bare W(110) surface, full inhibitor layer of butylphosphonic acid (bound by BuPO3H2 → PC4H10O3* + ½ H2), supercell area 1.48 nm², surface density 5.4 molecules per nm²; RPBE//r2SCAN+rVV10 (remark: r2SCAN+rVV10 missed its lab check on layers' densities and losses; its electronic state is in doubt); mean reaction energy per molecule -0.63 eV; reaction energy of putting back the most weakly held molecule 1.06 eV
zinc-blende SiGe [F-43m], vacancy on the Si sublattice, an ordered alloy, charge +1, spin 1/2, about C3v symmetry, nucleus: Si with 4 Ge at 2.40 to 2.41 Å, 9.82 Å from the atom with the most spin, mean of 3 alike; PBEsol on HSE06 geometries (remark: sensitive to the k-mesh; rough, as it's sensitive to the k-mesh; the isotropic part lacks core polarization); isotropic ²⁹Si hyperfine coupling a -1.78 MHz; axial ²⁹Si hyperfine coupling b (A∥ = a + 2b) -0.94 MHz
bare Ru(0001), (2,4-dimethylpentadienyl)(ethylcyclopentadienyl)ruthenium adsorbed on a full inhibitor layer of butanal (bound by butanal → C4H7O* + ½ H2; 3.8 per nm²), less one molecule per cell,, 1.57 nm² cell; r2SCAN+rVV10 (remark: not checked against measurements); molecular adsorption energy (negative if bound) -0.75 eV
gas-phase dissociative electron attachment e⁻ + GeMe3(tBu) → GeMe3⁻ + tBu; r2SCAN-D4//ωB97X-D3(BJ) (remark: not checked against measurements); thermochemical threshold energy at 0 K 1.60 eV
the gas-phase ion-pair formation e⁻ + ZrOF → ZrF⁺ + O⁻ + e⁻; PBE0-D3(BJ)//ωB97X-D3(BJ) (remark: not checked against measurements); thermochemical threshold energy at 0 K 12.94 eV
Si [Fd-3m], ordered alloy with Ge on 1 of 8 Si sites, neutral Si7Ge supercell, space group P-43m, (111)[11-2] shear, all other stress components relaxed; RPBE; true shear stress (at 1.4% shear strain) 0.73 GPa; true shear stress (at 3.5% shear strain) 1.78 GPa; true shear stress (at 7% shear strain) 3.36 GPa; true shear stress (at 10.5% shear strain) 4.69 GPa; true shear stress (at 14% shear strain) 5.74 GPa; true shear stress (at 17.5% shear strain) 6.48 GPa
amorphous TiO2 with 4.1 OH per nm², reaction Ru(tmm)(CO)3 → Ru(tmm)(CO)2* + CO (Ru(tmm)(CO)3 = tricarbonyl(trimethylenemethane)ruthenium) at a full inhibitor layer of butanethiol (bound by BuSH + OH* → C4H9S* + H2O; 2.7 per nm²), less one molecule per cell,, 1.46 nm² cell; ωB97M-V//r2SCAN+rVV10 (remark: not checked against measurements; its electronic state is in doubt; one patch of a glass that a learned potential made); reaction energy (from the separated reactants to the separated products) 0.69 eV
[Ru(HO2)3(H2O)3] in aqueous solution, octahedral, doublet, ligand bound by 3 O, protonated at O ×3; ligand, in any protonation state: peroxide; B3LYP-D4/C-PCM with no outer waters; O-H bond length of the most positive H 0.972 Å; zero-point energy 333.9 kJ/mol; coordination number of Ru 6